Within hybrid DFT (HSE06), SrCaAg2Cl6 (R3) (remark: doubtful) is found to have a m_h* (harmonic average over directions) of 1.450 m_e.
Within r2SCAN+D3(BJ), GaS (C2/m) is found to have a lowest zone-center optical phonon frequency (negative if imaginary) of 66.35 cm⁻¹.